Al₂O₃ on (0001) Al₀.₂₅Ga₀.₇₅N, O atom (bonded to 3 Al at 1.71 to 1.87 Å; 2.9 Å from the defect's centre; 5.1 Å into the amorphous Al2O3 from the interface at the Ga face (0001) of Al0.25Ga0.75N) at an O vacancy (charge +2; 4.8 Å into the amorphous Al2O3 from the interface at the Ga face (0001) of Al0.25Ga0.75N) in a stack by HSE06 hybrid DFT (remark: one small model of the interface; the glass has partly ordered; includes a wider rearrangement of the stack) -> O IAO charge (ground state) -0.92 e
isolated system of one neutral magnesium atom and one neutral tantalum atom, lowest electronic state found, relative to the separate atoms by scalar-relativistic Hartree-Fock (remark: not checked against measurements; lacks spin-orbit coupling, which matters here) -> pair potential V(r) at r = 1.5 Å 16.84 eV, pair potential V(r) at r = 1.6 Å 12.20 eV, pair potential V(r) at r = 1.8 Å 6.474 eV, pair potential V(r) at r = 2 Å 3.409 eV, pair potential V(r) at r = 2.2 Å 1.630 eV, pair potential V(r) at r = 2.4 Å 0.708 eV